Computed values

compound, system, theory, remark, result
gaseous SiCl4, name: silicon tetrachloride, binary-encounter-Bethe (BEB) theory on G0W0 levels//ωB97X-D3(BJ), this method missed its lab check, maximum total ionisation cross section by electron impact 15.6 Å²
luzonite AlAs4Ga3, "substitutional Ge impurity at the Al site, ordered structure, atoms exchanged with the bulk elements", r²SCAN with HSE06 band edges, not checked against measurements, formation energy for E_F in the middle of the band gap 1.47 eV; preferred defect charge q with the electron chemical potential at mid-gap 1 e
α-cristobalite SiO2(101) surface with 4.9 single silanol groups per nm², "band of the antisymmetric Hf-Cl stretch of Cl bonded to Hf (one mode per cell) at the reacting site after the step Hf-O-H* + HfCl4 → Hf-O-HfCl3* + HCl (earlier: HfCl4 binds at O-H and loses Cl as HCl, then H2O replaces the grafted group's Cl with OH, releasing HCl (three times)), cell area 1.6 nm²", r²SCAN+rVV10, the product may have lower forms, average interatomic distance in the bonds that stretch 2.402 Å; longitudinal Cartesian force constant between the bonded atoms 9.9 eV/Å²
the reaction HI* → H* + I* on Rh(111) precovered with 9.9 CO per nm², 1.01 nm² cell, rev-vdW-DF2, "this method missed its lab check on clean surfaces' barriers; the layer rearranges into a higher form than its reference, and a lower one may exist", activation energy (E_a) relative to the adsorbed reactant state 0.59 eV